Calculated properties

When BiIn4Sb3S4 (No. 1) is calculated with DFT (LDA) (remark: doubtful: it includes the strain energy of another functional's geometry), the enthalpy of mixing ΔH_mix from the C2/m end members InSbS and InBiS is -0.267 meV per atom.